First-principles data

crystal	symmetry	system	functional	result
YMn₂GeSi	I4mm	-	DFT-PBEsol	electronic density of states near the Fermi level (within about 0.2 eV) 0.571 states/eV per atom; spin polarization P close to the Fermi level -17.41 %; largest local magnetic moment (spin contribution) 1.862 Bohr magnetons
Nb₂WVC₄	P3m1	-	DFT (LDA)	electronic density of states near the Fermi level (within about 0.2 eV) 0.728 states/eV per atom
Zr3O	R-3c	-	DFT-r2SCAN	electronic density of states near the Fermi level (within about 0.2 eV) 0.375 states/eV per atom
CaAg2S2	I4/mmm	-	DFT-r2SCAN	heat of formation -0.86 eV/atom
AgCuZnSiSe₄	I4̄	(100)-plane biaxial strain: +1%, cell clamped out of plane	DFT-PBEsol	calculated Eg (direct) 0.191 eV
SrAl₂Y	Fm3̄m	-	WC	electronic density of states near the Fermi level (within about 0.2 eV) 0.614 states/eV per atom; mean carrier speed at the Fermi energy 5.021 10⁵ m/s
RbAuH₃	I4/mmm	-	DFT-PBEsol	c33 34.14 GPa; c44 13.52 GPa; maximum zone-centre phonon frequency ω_max of the modelled cell 1885 1/cm; Poisson's ratio from the Hill-averaged bulk and shear moduli 0.238; aggregate compressional wave velocity VP 2.311 km s⁻¹; transverse sound velocity vt of the polycrystalline aggregate 1.356 km s⁻¹
antiperovskite Ni₃ZnC	-	(001) biaxial strain, ε = -0.8%	DFT-PBEsol	cell volume per atom 10.2 Å^3/atom